| Crystal | Symmetry | System | Functional | Remark | Result |
|---|---|---|---|---|---|
| reaction Rh(CH$_{3}$)F$_{5}$* + H* → RhF$_{5}$* + CH$_{4}$* on the Rh(111) surface | - | - | optB88-vdW//rev-vdW-DF2 | the same calculation in rev-vdW-DF2 missed its lab check; the saddle is only one stage's, and another may be higher; a much lower path may exist; DFT didn't follow the whole path | reaction barrier referenced to the separately adsorbed reactants 1.24 eV |
| aqueous cleavage of the Ge-O bond of Ge(GeH3)3-OH (a cluster model of germanium) by HF2⁻ | - | with 3 extra explicit water molecules and 1 M etchant, via an associative route | LC-ωPBE-D3(BJ)/SMD//B3LYP-D4 | this method missed its lab check | overall free-energy barrier ΔG‡ (25 °C, largest climb from the reactants or any earlier minimum) 56.7 kJ mol⁻¹; log₁₀(k$_{TST}$/s⁻¹) per bond (25 °C, [etchant] = 1 M) 2.9 |
| reaction hfac* + O* → CF3C(O)CC(CF3)O* + OH* on Ru(0001) | - | hfac: hexafluoroacetylacetonate | RPBE//rev-vdW-DF2 | not checked against measurements | reaction energy E$_{rxn}$, non-interacting separate adsorbates 0.54 eV |
| Ga-doped polar orthorhombic Hf$_{0.5}$Zr$_{0.5}$O$_{2}$ (Pca2₁) with Ga on 18.8% of cation sites and charge-compensating vacancies on 4.69% of O sites | - | relaxed lattice parameters and positions (zero stress), one Hf$_{13}$Zr$_{13}$Ga$_{6}$O$_{61}$ SQS, no configurational averaging | r2SCAN meta-GGA | - | ⟨ε^S⟩, static relative permittivity 23.6; ε$_{aa}$(0) at fixed strain, a being the long axis 21.3; static relative permittivity ε$_{r}$ along the b axis at constant strain 24.6; low-frequency dielectric constant along [001], the polar axis, at constant strain 24.9 |
| amorphous InGaZnO_x (In/Ga/Zn molar ratio 3/1/1) | - | Zn atom (bonded to 5 O at 1.94 to 2.32 Å), defect-free quenched configuration #3 | r2SCAN with semicore states | such values missed their lab check; a learned potential made the glass | QCC C_Q for Zn-67 -10.6 MHz |
| dangling bond on a germanium atom with two Ge and one O nearest neighbors, in the vicinity of the HfO$_{2}$/Ge(001) interface | - | in the germanium layer, 0.3 Å away from interface 2 with HfO$_{2}$, bottom (001) face | HSE06 hybrid DFT | one site in one model; one charge is only metastable; this method failed its lab check on Si and SiC | defect level (+1/0) above E$_{V}$ of germanium -0.26 eV |
| α-Al$_{2}$O$_{3}$(0001), hydroxylated, 15.3 bridging OH groups/nm² | - | reaction O-HfCl3* + H2O → O-HfCl2(OH)* + HCl (co-reactant's ligand exchange; following O-H* + HfCl4 → O-HfCl3* + HCl; the grafted Hf is bonded to one O and two OH of the surface), in-plane supercell area 1.37 nm² | ωB97M-V//r2SCAN+rVV10 | not checked against measurements | adsorption energy prior to reaction, negative for binding -0.73 eV; overall reaction energy, from separated reactants to separated products 0.38 eV; reaction energy to the adsorbed product state, referenced to the separated reactants, before desorption -0.09 eV; product desorption energy 0.47 eV |
| the reaction MoO(OH)* → MoO2* + H* on Mo(321) | - | - | r2SCAN+rVV10//rev-vdW-DF2 | this method puts whole depositions too far uphill | reaction energy E$_{rxn}$, non-interacting separate adsorbates -1.48 eV |
| the reaction CH3C(CH2)N* → CH3CN* + CH2* on Cu(111) | - | - | RPBE//rev-vdW-DF2 | - | transition-state energy relative to the adsorbed reactant 1.43 eV |
| amorphous SiO2 with 4.1 OH per nm² | - | dimethylbis(methylcyclopentadienyl)hafnium adsorbed on a full inhibitor layer of (dimethylamino)trimethylsilane (bound by SiMe3(NMe2) + H* → SiC3H9* + C2H7N; 2.8 per nm²), less one molecule per cell,, 1.45 nm² cell, gas at 10 Pa | transition-state theory on ωB97M-V//r2SCAN+rVV10 | not checked against measurements; one patch of a glass that a learned potential made; the slab has a lower form; with estimated vibrations | log10 θ$_{mol}$,eq (fractional, non-reactive) at 250 °C -6.3 |
| diamond (carbon) | - | diffusion of the $\mathrm{B_{C}}$-$\mathrm{V_{C}}$ complex, path: the lowest for long-range travel, charge -1 | DFT (PBEsol) | the same calculation in r2SCAN missed its lab check | ΔP$_{min}$, lowest principal value of the transition-state elastic dipole tensor less the orientational average of the ground-state one (P > 0 for expansion) -25.9 eV; second-largest eigenvalue of the migration dipole tensor P$_{sad}$ − ⟨P$_{gs}$⟩, ground state averaged over its orientations, positive sign for dilation 8.2 eV; largest principal value of the saddle-point elastic dipole tensor relative to the orientationally averaged ground-state dipole tensor (positive for lattice expansion) 12.2 eV |
| H-type WSe$_{2}$/MoSe$_{2}$ heterobilayer with AbA/CbC stacking (bottom/top) | - | notation starts at the bottom, capitals mark anions, common in-plane lattice imposed, charge added by symmetric dual gating, carriers thermalized at 300 K, structure kept fixed | rev-vdW-DF2 with spin-orbit coupling | not checked against measurements | carrier density in layer 1 from the bottom normalized to the total of 0.3×10¹³ electrons/cm² 0.31; carrier density in layer 2 from the bottom normalized to the total of 0.3×10¹³ electrons/cm² 0.69; carrier density in layer 1 from the bottom normalized to the total of 1×10¹³ electrons/cm² 0.32; carrier density in layer 2 from the bottom normalized to the total of 1×10¹³ electrons/cm² 0.68; carrier density in layer 1 from the bottom normalized to the total of 3×10¹³ electrons/cm² 0.36; carrier density in layer 2 from the bottom normalized to the total of 3×10¹³ electrons/cm² 0.64 |
| the gas-phase dissociative electron attachment e⁻ + Mn(MeCp)(CO)2 → Mn(CO)2⁻ + MeCp | - | - | PBE0-D3(BJ)//ωB97X-D3(BJ) | not checked against measurements; a ground state's spin is unsure | thermochemical threshold at 0 K 2.60 eV |
| tungsten monocarbide (WC) | #187 | Co diffusion via vacancies, occupying the W lattice site, associated with a missing W atom | HSE06 on r2SCAN geometries | a hybrid on so coarse a k-mesh is unreliable in a metal | Co magnetic moment at the saddle point 1.83 Bohr magnetons |
| the gas-phase dissociation SiCl2(OSiH3) → SiCl(OSiH3) + Cl | - | - | CCSD(T)//ωB97X-D3(BJ) | not checked against measurements | BDE at 0 K 2.72 eV |
| dangling bond on a germanium atom with two Ge and one O nearest neighbors, in the vicinity of the Al$_{2}$O$_{3}$/Ge(001) interface | - | 0.8 Å inside the Ge from interface 1, where its top (001) surface meets Al$_{2}$O$_{3}$ | HSE06 hybrid DFT | one site in one model; this method failed its lab check on Si and SiC | effective correlation energy U_eff at charge state 0 0.46 eV |